Simulation summary

Within r²SCAN, intermetallic SrPtAuGa$_2$ [#129] (remark: elastically unstable) is found to have a density of 10 g/cm^3. Within r2SCAN+rVV10, C$_6$H$_4$N$_3$Cl [#2] is found to have an elastic stiffness C44 of 10.1 GPa, an elastic stiffness C55 of 10.1 GPa, an elastic stiffness C66 of 6.3 GPa, an elastic stiffness C14 of -0.4 GPa, an elastic stiffness C15 of -0.9 GPa and an elastic stiffness C16 of -3.3 GPa. Ti$_6$MnAs$_2$ (titanium manganese arsenide) [#189] was studied in r²SCAN, where its mean atomic volume equals 15.8 Å³/atom. intermetallic TiCuZnSn [#47] was studied in r²SCAN, where its electronic density of states N(E$_F$) with SO coupling equals 0.40 per eV per atom. Within r²SCAN, Sc$_4$AsSe$_2$ [#63] is found to have a free-carrier plasma energy without interband screening of 2.13 eV, a lowest principal unscreened plasma frequency of 1.98 eV, a lowest plasmon energy of 17.41 eV, a solar absorptance at zero transmittance of 51 %, a fraction of daylight transmitted by a 10-nm-thick film of 42 % and an energy width ΔE of the hyperbolic window of 0.00 eV. Within r²SCAN, RbPuS$_4$ (rubidium plutonium sulfide) [#125] is found to have a shortest S–S distance of 2.11 Å, a d$_{NN}$(Pu–S) of 2.91 Å and a d$_{NN}$(Rb–S) of 3.46 Å. Zn2GeSiAs4 [I-4] was studied in GW (G0W0@r2SCAN), where its calculated band gap equals 1.50 eV. intermetallic La$_2$PtSn$_3$ [#8] was studied in r²SCAN, where its real part ε$_1$ of the complex permittivity for 633 nm light equals 0.10 and its imaginary part of the dielectric function at 633 nm equals 24.